Simulation summary

Formula, Symmetry, Functional, Reflectivity at 450 nm [%], Reflectivity at 550 nm [%], Reflectivity at 633 nm [%], Reflectivity at 650 nm [%]
VGa12Al6, R-3, DFT (r2SCAN), 74, 72, 73, 73
MgIrAuZn, Pmmm, DFT (r2SCAN), 47, 55, 56, 56
Zr3Ni2AuAl3, P-62m, DFT (r2SCAN), 54, 57, 54, 55
Y6Pd2Al, Immm, DFT (r2SCAN), 51, 55, 54, 55
Sr2Cu5Si3, "Ibam, No. 72", DFT (r2SCAN), 44, 60, 62, 63
HfPd2Zn2, C2/c, DFT (r2SCAN), 49, 53, 57, 58
Sc4BiSb2Te, P2/m, r2SCAN+rVV10, 42, 42, 40, 39
Nb14RhPd, Cmmm, DFT (r2SCAN), 56, 65, 67, 67
ZrAuZnGa, Pmmm, DFT (r2SCAN), 46, 45, 46, 47
Nb2PdPt3, "Pmm2, No. 25", DFT (r2SCAN), 54, 54, 56, 57
Sr6PS2Br3, C2/m, r2SCAN+rVV10, 11, 5, 1, 1
SrCa3Au2, "Pmc21, No. 26", DFT (r2SCAN), 65, 70, 69, 68